Computed values

Formula; Case; Theory; Remark; Result
clean (100)-oriented TiN surface; "surface N atom (bonded to 5 Ti, and to Al of the adsorbate; level with the adsorbate-free surface's top heavy atom) beside intact adsorbed AlHMe2, coverage 0.86 per nm²"; r²SCAN ΔSCF on r²SCAN+rVV10 geometries; its lab check passed, but had no case like this; "N 1s core-level binding energy relative to EF (calibrated against one experimental peak) 397.18 eV; N 1s binding energy shift relative to the substrate peak -0.04 eV; initial-state contribution to the N 1s core-level shift relative to the substrate peak -0.17 eV; final-state (screening) contribution to the N 1s binding energy shift from the substrate line 0.13 eV"
4H-SiC; F interstitial paired with As replacing Si, 4H polytype, charge 0, on the Si site with 4 C at 1.88 to 1.89 Å, atom: F with 3 Si at 1.87 to 1.90 Å and 6 C at 2.26 to 2.31 Å, part of the defect; PBEsol ΔSCF on r²SCAN geometries; such values missed their lab check, which had only other elements; ΔEB(F 1s) relative to F_C (q = +1) -2.19 eV
F-for-OH exchanged GaN(10-10) at 1.0 per nm², with one OH on each top Ga and one H on each top N before the exchange; 0.99 nm² cell; r²SCAN+rVV10; -; number of broken back bonds per cell 0
an O vacancy near the interface of amorphous SiO2 on β-Ga2O3(-201); 1.0 Å into the β-Ga2O3 from interface 1, at a site bonded to 3 Ga + 1 Si; TASK; "one site in one model; not converged with the cell's size; the same calculation in HSE06 missed its lab check"; effective U for charge state +1 -0.83 eV
amorphous phase of In-Ga-Zn-O with 3:2:1 cation stoichiometry; O atom (neighbours Ga at 1.88 Å (which has 4 O), In at 2.13 Å (6 O), In at 2.26 Å (6 O)), defect-free, quenched sample 5, 1 eV broadening, energy scale calibrated to ZnO's measured peak; r²SCAN with a full core hole; "not checked against measurements; a learned potential made the glass"; absorption cross-section at the only O K-edge peak 1.22 Mb
clean InAs(110); neutral Te atom on As's site, 1.57 nm² cell; r²SCAN+rVV10; "this method missed its lab check; may include the trapping of the dopant's carrier"; "segregation energy from the 6th layer to the outermost layer, negative when segregation is favoured -0.83 eV; segregation energy from the 6th to the 2nd atomic layer, negative if favorable -0.25 eV; total-energy difference E_3rd layer − E_6th layer -0.15 eV; E_seg(6→4), negative = favourable 0.01 eV"
amorphous phase of In-Ga-Zn-O with 5:1:6 cation stoichiometry; Ga atom (bonded to 5 O at 1.84 to 2.08 Å), defect-free, quenched sample 5; LAK on r²SCAN geometries; "such values missed their lab check; a learned potential made the glass"; ⁷¹Ga QCC (C_Q) 12.7 MHz
gas-phase formation of Si(OH)4 and HCl from SiCl(OH)3 and H2O by protonolysis; -; ωB97X-D3(BJ); -; "R_Si–Cl (reacting bond in reactant 1) 2.06 Å; Si–Cl Mayer bond order in the first reactant (reacting bond) 1.13; Hirshfeld charge of Si in the first reactant 0.52 e; r(H-O) for the reacting bond of reactant 2 0.96 Å; Mayer bond order of the reacting H-O bond in the second reactant 1.00"